Computed values

Within r2SCAN, ScHfZr₂As₄ (space group P2/m, No. 10) is found to have an ε_2 at 0.5 eV excluding the intraband (Drude) term of 38, an ε_2 at 0.75 eV excluding the intraband (Drude) term of 14, an ε_2 at 1 eV excluding the intraband (Drude) term of 9.9, an ε_2 at 1.25 eV excluding the intraband (Drude) term of 8.5, an ε_2 at 1.5 eV excluding the intraband (Drude) term of 7.8 and an ε_2 at 2 eV excluding the intraband (Drude) term of 9.0.
NbAuZn (space group I4mm, No. 107) was studied in r2SCAN, where its ε_2 at 0.5 eV excluding the intraband (Drude) term equals 23, its ε_2 at 0.75 eV excluding the intraband (Drude) term equals 58, its ε_2 at 1 eV excluding the intraband (Drude) term equals 48, its ε_2 at 1.25 eV excluding the intraband (Drude) term equals 28, its ε_2 at 1.5 eV excluding the intraband (Drude) term equals 22 and its ε_2 at 2 eV excluding the intraband (Drude) term equals 18.
Sr₄Pd₃Pt (space group Pmm2, No. 25) was studied in r2SCAN, where its ε_2 at 0.5 eV excluding the intraband (Drude) term equals 37, its ε_2 at 0.75 eV excluding the intraband (Drude) term equals 29, its ε_2 at 1 eV excluding the intraband (Drude) term equals 27, its ε_2 at 1.25 eV excluding the intraband (Drude) term equals 23, its ε_2 at 1.5 eV excluding the intraband (Drude) term equals 17 and its ε_2 at 2 eV excluding the intraband (Drude) term equals 11.
CaLaRh4Sn2 (space group P-6m2) was studied in r2SCAN, where its ε_2 at 0.5 eV excluding the intraband (Drude) term equals 79, its ε_2 at 0.75 eV excluding the intraband (Drude) term equals 43, its ε_2 at 1 eV excluding the intraband (Drude) term equals 27, its ε_2 at 1.25 eV excluding the intraband (Drude) term equals 27, its ε_2 at 1.5 eV excluding the intraband (Drude) term equals 24 and its ε_2 at 2 eV excluding the intraband (Drude) term equals 15.
Within r2SCAN, Zr₅Al₂Te₂ (space group Cmce, No. 64) is found to have an ε_2 at 3 eV excluding the intraband (Drude) term of 11 and an ε_2 at 5 eV excluding the intraband (Drude) term of 8.9.
Within r2SCAN, SrAg₈Al₄ (space group I4/mmm, No. 139) is found to have an ε_2 at 3 eV excluding the intraband (Drude) term of 8.1 and an ε_2 at 5 eV excluding the intraband (Drude) term of 4.9.
Within r2SCAN, CaRh6Bi4 (space group P-6m2) is found to have an ε_2 at 3 eV excluding the intraband (Drude) term of 12 and an ε_2 at 5 eV excluding the intraband (Drude) term of 7.5.
Within r2SCAN, Ti₃Cu₂ (space group I4/mmm, No. 139) is found to have an ε_2 at 0.5 eV excluding the intraband (Drude) term of 81, an ε_2 at 0.75 eV excluding the intraband (Drude) term of 32, an ε_2 at 1 eV excluding the intraband (Drude) term of 18, an ε_2 at 1.25 eV excluding the intraband (Drude) term of 25, an ε_2 at 1.5 eV excluding the intraband (Drude) term of 26 and an ε_2 at 2 eV excluding the intraband (Drude) term of 26.
Ni₂Ga₃ (space group P3̄m1, No. 164) was studied in r2SCAN, where its ε_2 at 0.5 eV excluding the intraband (Drude) term equals 28, its ε_2 at 0.75 eV excluding the intraband (Drude) term equals 11, its ε_2 at 1 eV excluding the intraband (Drude) term equals 9.7, its ε_2 at 1.25 eV excluding the intraband (Drude) term equals 19, its ε_2 at 1.5 eV excluding the intraband (Drude) term equals 15 and its ε_2 at 2 eV excluding the intraband (Drude) term equals 17.
Sc₂ZnSi₂ (space group P4/mbm, No. 127) was studied in r2SCAN, where its ε_2 at 3 eV excluding the intraband (Drude) term equals 16 and its ε_2 at 5 eV excluding the intraband (Drude) term equals 11.
Within r2SCAN, Mg₅ZrAu₆ (space group Immm, No. 71) is found to have an ε_2 at 0.5 eV excluding the intraband (Drude) term of 120, an ε_2 at 0.75 eV excluding the intraband (Drude) term of 72, an ε_2 at 1 eV excluding the intraband (Drude) term of 56, an ε_2 at 1.25 eV excluding the intraband (Drude) term of 40, an ε_2 at 1.5 eV excluding the intraband (Drude) term of 27 and an ε_2 at 2 eV excluding the intraband (Drude) term of 16.
Within r2SCAN, VAs₂ (space group C2/m, No. 12) is found to have an ε_2 at 3 eV excluding the intraband (Drude) term of 25 and an ε_2 at 5 eV excluding the intraband (Drude) term of 16.
Y₂Ru₃Ge (space group R3̄m, No. 166) was studied in r2SCAN, where its ε_2 at 0.5 eV excluding the intraband (Drude) term equals 97, its ε_2 at 0.75 eV excluding the intraband (Drude) term equals 79, its ε_2 at 1 eV excluding the intraband (Drude) term equals 53, its ε_2 at 1.25 eV excluding the intraband (Drude) term equals 42, its ε_2 at 1.5 eV excluding the intraband (Drude) term equals 31 and its ε_2 at 2 eV excluding the intraband (Drude) term equals 20.
Ba₂Pd₃In₄Sn (space group P4̄m2, No. 115) was studied in r2SCAN, where its ε_2 at 0.5 eV excluding the intraband (Drude) term equals 68, its ε_2 at 0.75 eV excluding the intraband (Drude) term equals 54, its ε_2 at 1 eV excluding the intraband (Drude) term equals 32, its ε_2 at 1.25 eV excluding the intraband (Drude) term equals 23, its ε_2 at 1.5 eV excluding the intraband (Drude) term equals 26 and its ε_2 at 2 eV excluding the intraband (Drude) term equals 13.
Within r2SCAN, MoNi₂Rh (space group I4̄m2, No. 119) is found to have an ε_2 at 0.5 eV excluding the intraband (Drude) term of 47, an ε_2 at 0.75 eV excluding the intraband (Drude) term of 42, an ε_2 at 1 eV excluding the intraband (Drude) term of 50, an ε_2 at 1.25 eV excluding the intraband (Drude) term of 45, an ε_2 at 1.5 eV excluding the intraband (Drude) term of 48 and an ε_2 at 2 eV excluding the intraband (Drude) term of 40.
Within r2SCAN, Sc₆C₂O (space group C2/m, No. 12) is found to have an ε_2 at 0.5 eV excluding the intraband (Drude) term of 26, an ε_2 at 0.75 eV excluding the intraband (Drude) term of 16, an ε_2 at 1 eV excluding the intraband (Drude) term of 16, an ε_2 at 1.25 eV excluding the intraband (Drude) term of 19, an ε_2 at 1.5 eV excluding the intraband (Drude) term of 15 and an ε_2 at 2 eV excluding the intraband (Drude) term of 9.2.